First-principles data

Formula & Symmetry & System & Method & Remark & Surface energy γ [J m-2] \\
\hline
HgP$_{2}$ & No. 96 & (001) slab, 9.8 Å thick & r2SCAN & - & 0.4 \\
MgZnSe$_{2}$ & No. 33 & (100) slab, 10.6 Å thick & GAM & doubtful: it includes the strain energy of another functional's geometry & 0.3 \\
ScCoBN & P4/nmm & (100) surface, 8.2 Å film & vdW-DF3-opt2 & doubtful: it includes the strain energy of another functional's geometry & 2.7 \\
CoPt$_{2}$ & No. 141 & (110) slab, 4.0 Å thick & r2SCAN & - & 2.1 \\
MgPd2Sb & Fm-3m & (110) surface, 9.1 Å film & LDA & doubtful: it includes the strain energy of another functional's geometry & 0.9 \\
ScNi$_{2}$Ge$_{2}$ & No. 139 & (100) slab, 7.7 Å thick & BEEF-vdW & doubtful: it includes the strain energy of another functional's geometry & 1.5 \\
Hf$_{2}$Ni$_{3}$CuAl$_{2}$ & No. 156 & (11$\bar{2}$0) slab, 10.2 Å thick & HSE06 & doubtful: it includes the strain energy of another functional's geometry & 2.2 \\
hexagonal gadolinium(III) oxide & No. 164 & (11$\bar{2}$0) slab, 5.6 Å thick & r2SCAN & doubtful: it includes the strain energy of another functional's geometry & 1.5 \\
AuCu3-type USn$_{3}$ & - & (111) slab, 7.9 Å thick & r²SCAN+SOC & not the ground state; doubtful: it includes the strain energy of another functional's geometry & 0.4 \\
Sn$_{3}$Sb$_{2}$As & No. 139 & (100) slab, 8.5 Å thick & r2SCAN & - & 0.4 \\
Pb$_{5}$S$_{3}$Te$_{2}$ & No. 166 & (010) slab, 4.3 Å thick & r2SCAN & - & 0.2 \\
CsRbOsO$_{4}$ & No. 82 & (100) slab, 16.6 Å thick & PBEsol & - & 0.2 \\
Sc$_{5}$Zn$_{4}$Al & No. 123 & (101) slab, 13.0 Å thick & r2SCAN & - & 1.7 \\
Sr2Ca2Bi2S & I4/mmm & (100) surface, 12.9 Å film & r2SCAN & - & 0.6 \\
SrW$_{2}$O$_{6}$ & No. 12 & (010) slab, 13.2 Å thick & HSE06 & - & 0.9 \\
sodium aurate (NaAuO$_{2}$) & No. 63 & (100) slab, 5.4 Å thick & HSE06 & - & 0.2 \\
BaAsF & Cmcm & (100) surface, 8.9 Å film & PBEsol & - & 0.7 \\
InSnI3 & C2/m & (110) surface, 8.6 Å film & HISS+SOC & doubtful: it includes the strain energy of another functional's geometry & 0.1 \\
MgY$_{2}$Te$_{4}$ & No. 12 & (010) slab, 4.3 Å thick & PET-OMat-S (machine-learned potential) & - & 0.3 \\
Rh5Zn & P4/mmm & (101) surface, 7.8 Å film & r2SCAN & - & 2.3 \\
Ag$_{2}$Zn$_{3}$Ga$_{2}$ & No. 12 & (100) slab, 13.0 Å thick & r2SCAN & - & 1.0 \\
Sc2Zn & Pnma & (100) surface, 12.3 Å film & r2SCAN & - & 1.6 \\
MgCd$_{2}$Te$_{3}$ & No. 9 & (010) slab, 6.9 Å thick & r2SCAN & - & 0.3 \\
Ni$_{2}$AgSn$_{4}$ & No. 166 & (10$\bar{1}$1) slab, 10.9 Å thick & PBEsol & - & 0.9 \\